Calculated properties

| Crystal | Symmetry | Case | Theory | Remark | Result |
|---|---|---|---|---|---|
| gas-phase ion-pair formation e⁻ + InCl2(hfac) → InCl(hfac)⁺ + Cl⁻ + e⁻ | - | hfac: hexafluoroacetylacetonato | r²SCAN-D4//ωB97X-D3(BJ) | not checked against measurements | thermodynamic threshold energy at 0 K 8.01 eV |
| reconstructed a-InGaZnO4 surface with OH, where Br has displaced OH at 6.9 per square nanometre | - | recoil ejection of InBr from the surface, 8.896 eV recoil of InBr as a whole along the outward surface normal, with 3 In-O and 2 In-Br bonds to the surface and In 1.83 Å below the highest atom, 1.16 nm² cell, 0 K, single trajectory | r²SCAN molecular dynamics | a learned potential made the glass | polar angle of the InBr2 flight direction upon escape from the surface 44 degrees; parallel kinetic energy E_∥ of InBr2 on clearing the surface 0.53 eV; internal kinetic energy of InBr2 at the moment of escape 0.22 eV; instantaneous kinetic energy of the substrate atoms as the InBr2 breaks clear 1.34 eV; largest slab-atom displacement at the moment the ejected InBr2 comes clear 1.19 Å |
| amorphous In-Zn oxide (In:Zn = 2:1) | - | O atom (bonded to 3 In; 2.91 Å from the defect) at an O vacancy holding one H (charge -1; as H on metal; the missing O was bonded to 3 In and 1 Zn; nearest metals In at 1.8 Å, In at 2.3 Å, Zn at 2.7 Å, In at 3.7 Å and In at 3.8 Å) | r2SCAN meta-GGA | such values missed their lab check; a learned potential made the glass; it may ionize in a larger cell; metals trap two of the electrons, and in HSE06 such forms are almost never as stable as charge +1 | ¹⁷O quadrupolar coupling constant C_Q 4.36 MHz; EFG asymmetry parameter η 0.68 |
| gas-phase ion-pair formation e⁻ + AsMe2(NHtBu) → AsMe(NHtBu)⁺ + CH3⁻ + e⁻ | - | - | CCSD(T)//ωB97X-D3(BJ) | not checked against measurements | thermodynamic threshold energy at 0 K 8.85 eV |
| tetragonal (P42/nmc) ZrO2 with uncompensated O vacancies on 3.12% of the O sites | - | epitaxially constrained to the polar phase's -2% biaxially strained (111) plane, in its own most stable orientation, Zr32O62 cell | DFT-LDA | not checked against measurements | shortest cell edge in the pseudocubic setting 5.014 Å; second-longest pseudocubic lattice parameter 5.035 Å; maximum pseudocubic lattice parameter 5.074 Å |
| wurtzite ZnO doped with 8.33% Co on the cation sites | - | unstressed single-domain crystal, disorder represented by a single Zn44Co4O48 quasirandom cell | HSE06 hybrid DFT | not checked against measurements | elastic modulus C11 212 GPa; elastic modulus C12 122 GPa; elastic modulus C13 105 GPa; elastic modulus C33 217 GPa; elastic modulus C44 42 GPa |
| a free-standing (001) film of 6 cation layers cut from polar orthorhombic (Pca21) ZrO2 | - | polar axis c, 1×2 cell, with 2 × (OH⁻ added on the positive face and H⁺ added on the negative face), doped with 2 Sc for Zr and 1 O vacancy per 53 Å² cell, dopants in the outermost cation layer at the polarization's positive face | PBEsol on r²SCAN+rVV10 geometries | not checked against measurements; includes a lasting rearrangement of the host | E_sol(Sc), bixbyite Sc2O3 consumed, monoclinic ZrO2 released -0.025 eV per Sc |
| gaseous WI5 | - | name: tungsten pentaiodide | r²SCAN-D4//ωB97X-D3(BJ) | not checked against measurements; this method's vertical and adiabatic electronic energies are in an impossible order, so at least one is poor; probably a little low, as the bonds to iodine come out too short | vertical detachment energy of the anion 3.21 eV |
| Hf | #194 | vacancy-mediated migration of gold, substitutional on the Hf site, paired with V_Hf | optB86b-vdW on r²SCAN geometries | not checked against measurements | activation energy for migration within the (001) plane 0.78 eV; upper bound on the 3D migration barrier 0.95 eV; energy of the highest solute–vacancy exchange transition state above the lowest-energy solute–vacancy pair 0.78 eV; solute–vacancy binding energy (positive = attractive) 0.11 eV |
| bare Cu(100) | - | surface Cu atom (bonded to 8 Cu, and to N of the adsorbate; 0.2 Å above the adsorbate-free surface's top heavy atom; one of 2 alike) beside intact adsorbed SiMe2(NMe2)2, coverage 0.99 per nm² | r²SCAN+rVV10 | - | d_min(Cu–Cu) 2.55 Å; largest bond length d(Cu–Cu) 2.59 Å; length of the Cu-N bond to the adsorbed species 2.25 Å |
| the reactant complex of the gas-phase ligand exchange Sc(CH3)2Br + Al(CH3)3 → Sc(CH3)3 + Al(CH3)2Br | - | singlet | PW6B95-D3(BJ)//ωB97X-D3(BJ) | not checked against measurements | enthalpy change from the free reactants at 298 K -174.3 kJ mol⁻¹ |
| near-interface Si-O bond (regular, non-defective) in the SiO2/Si0.5Ge0.5(001) stack, Si0.5Ge0.5 strained to Si | - | 0.6 Å into the Si0.5Ge0.5 from interface 1, total charge 0, reaction: Si-O + H2O → Si-OH + H-O | HSE06 + transition-state theory with a kT/h prefactor | one path at one site in one model; not checked against measurements | log10(k_f/s⁻¹) with zero-point energy correction at 125 °C -5.3; log10(k_f/s⁻¹) with zero-point energy correction at 400 °C 2.4; base-10 logarithm of the reverse rate constant (s⁻¹) including zero-point energy at 125 °C 7.3; base-10 logarithm of the reverse rate constant (s⁻¹) including zero-point energy at 400 °C 9.8 |
| amorphous Al2O3 between Mo(110) electrodes with 6.2 more O per nm² | - | O atom (bonded to 2 Al at 1.81 to 1.84 Å and 1 Mo at 2.16 Å; 2.7 Å from the defect's centre; 1.9 Å into the amorphous Al2O3 from the electrode's outer plane) at interstitial O (1.1 Å outside the electrode's outer plane) in a stack | r²SCAN ΔSCF | atoms' shifts narrowly missed their lab check; one small model of the interface; the stack has a lower, rebuilt form | O 1s core-level shift (CLS) referenced to the same atom in the defect-free cell -0.30 eV |
| Si52N56H16 model of Si-rich a-SiN:H with 13% hydrogen content | - | one Ar atom, static geometry at the minimum-energy site of one simulation cell, centre 2.39 Å from the closest atom of the guest-free glass, closest contact Ar···H = 2.58 Å | r²SCAN+rVV10 | the glass is a bond-switching model | QTAIM charge of Ar -0.02 e; Δr_max of the host atoms 0.20 Å; strain energy stored in the glass 0.04 eV |
| gas-phase abstraction Cu(P(CH3)3)Cp + H → Cu(P(CH2)(CH3)2)Cp + H2 | - | - | transition-state theory with Eckart tunneling on PW6B95-D3(BJ)//ωB97X-D3(BJ) | not checked against measurements | log₁₀ of the second-order rate constant (cm³ molecule⁻¹ s⁻¹) in the infinite-pressure limit at 100 °C -13.8; log₁₀ of the second-order rate constant (cm³ molecule⁻¹ s⁻¹) in the infinite-pressure limit at 200 °C -13.2; log₁₀ of the second-order rate constant (cm³ molecule⁻¹ s⁻¹) in the infinite-pressure limit at 300 °C -12.7; log₁₀ of the second-order rate constant (cm³ molecule⁻¹ s⁻¹) in the infinite-pressure limit at 400 °C -12.4 |
| Ti3SiC2 | P63/mmc | Mn migration by the vacancy mechanism, on Si's site, paired with a vacancy of Si | RPBE on r²SCAN geometries | the same calculation in r2SCAN missed its lab check; diffusion in real samples may be far faster | equilibrium-vacancy diffusion activation energy with μ_Si set to bulk Si 2.74 eV |